DFT results

When H solute at the (20-21)[1-210] STGB in hcp Ru (1.39 solute atoms/nm²) is calculated with DFT (PBEsol) (remark: the same calculation in r2SCAN missed its lab check), the min. E<sub>seg</sub>, E(most stable segregation site) − E(most stable site in bulk Ru) is -0.27 eV.
We ran r2SCAN meta-GGA on hexagonal tantalum mononitride in No. 187 (WC prototype, relaxed (0001)[1-100] shear at constant hydrostatic pressure P = −2 GPa, stress and strain referenced to the unsheared state at that pressure) and found that its shortest Ta–N bond length at peak stress among bonds present in the unstrained crystal is 2.12 Å and its length of the longest original Ta–N bond at the stress maximum is 2.54 Å.
We ran scalar-relativistic r2SCAN on an isolated pair of neutral K and Ba atoms (lowest electronic state found) and found that its HOMO energy at 0.6 Å is -2.82 eV, its HOMO energy at 0.7 Å is -3.09 eV, its HOMO energy at 0.8 Å is -3.08 eV, its HOMO energy at 0.9 Å is -2.91 eV, its HOMO energy at 1 Å is -3.08 eV and its HOMO energy at 1.1 Å is -3.47 eV.
We ran r2SCAN meta-GGA on a Ga atom (bonded to 4 O; 3.82 Å from the defect) at interstitial H (charge +1; as a hydroxyl; nearest metals Ga at 2.4 Å, Zn at 2.6 Å, Ga at 2.6 Å, In at 2.7 Å and In at 2.7 Å) in amorphous InGaZnO<sub>4</sub> quenched at 270 K/ps (remark: not checked against measurements; a learned potential made the glass; without the cell's charged background, about 0.2 eV higher per unit of positive charge; with the core hole its sign may differ) and found that its initial-state contribution to the Ga 1s binding energy shift from the average over Ga atoms in the defect-free film is 0.22 eV and its Ga 1s binding energy shift without final-state effects, relative to the same atom in the absence of the defect is -0.03 eV.
We ran r2SCAN meta-GGA on Ru on W's site in W in Pm-3n (the lowest of the inequivalent sites) and found that its Bader charge on Ru is -1.00 e, its μ(Ru) is 0.0 μB, its Ω<sub>rel</sub> is -2.8 Å³ and its shortest Ru-W interatomic distance is 2.81 Å.
When polar orthorhombic (Pca21) HfO2 with Y on 12.5% of the cation sites and compensating vacancies on 3.12% of the O sites, with the dopants filling adjacent cation planes in turn, normal to the polar phase's a axis (stress-free, Hf28Y4O62 cell, lowest unconstrained path found for polarization reversal in 32 formula units) is calculated with HSE06 on r2SCAN+rVV10 geometries (remark: not checked against measurements), the switching barrier E<sub>b</sub> is 42.4 meV per formula unit.
We ran CCSD(T)//ωB97X-D3(BJ) on the gas-phase dissociative ionization e⁻ + ZnMe(SH) → Zn(SH) + CH3⁺ + 2 e⁻ (remark: not checked against measurements) and found that its 0 K thermochemical limit for the reaction is 13.03 eV.
We ran rev-vdW-DF2 on Rh(cyclo[CCH2CH2CHCHCH2CH2CH])(EtCp) adsorbed on Rh(211) and found that its Bader net charge Q<sub>ads</sub> is -0.04 e, its Δφ on adsorption at 1.78 nm² per adsorbate is -1.04 eV and its highest harmonic wavenumber of the adsorbate is 3146 cm-1.